{"compound": "bare, unpassivated (001) surface of the monoclinic polymorph of HfO₂", "system": "surface Hf atom (bonded to 6 O; 0.9 Å below the adsorbate-free surface's top heavy atom) beside reacted SiH3(NiPr2) (split into C6H16NSi (on Hf and O) and H (on Hf)), coverage 0.95 per nm²", "method": "r2SCAN ΔSCF on r2SCAN+rVV10 geometries", "remark": "its lab check passed, but had no case like this; the surface is metastable, as it has a lower form; other products may be lower; less sure for a transition metal in a compound", "core-level Hf 4f7/2 binding-energy shift (relative to the substrate's own line) [eV]": -0.06, "initial-state part of the Hf 4f7/2 shift (relative to the substrate's own line) [eV]": -0.17, "final-state (screening) part of the Hf 4f7/2 shift (relative to the substrate's own line) [eV]": 0.11}
{"compound": "bare Ru(0001)", "system": "Hf atom (bonded to 4 O, and to Ru of the surface) of intact adsorbed Hf(OiPr)4, coverage 0.63 per nm²", "method": "RPBE ΔSCF on r2SCAN+rVV10 geometries", "remark": "not checked against measurements; less sure for a transition metal in a compound", "core-level Hf 4f7/2 binding-energy shift (relative to Hf bonded to 4 O in gaseous Hf(OiPr)4, after adding the adsorbate-free surface's work function) [eV]": -1.03}
{"compound": "fully NH-covered TiN(111), with NH on the N sites that continue the bulk lattice", "system": "Hf atom (bonded to 4 O, and to 3 N of the surface) of intact adsorbed Hf(OMe)4, coverage 1.08 per nm²", "method": "RPBE ΔSCF on r2SCAN+rVV10 geometries", "remark": "not checked against measurements; an idealized termination; less sure for a transition metal in a compound", "core-level Hf 4f7/2 binding-energy shift (relative to Hf bonded to 4 O in gaseous Hf(OMe)4, after adding the adsorbate-free surface's work function) [eV]": -3.20}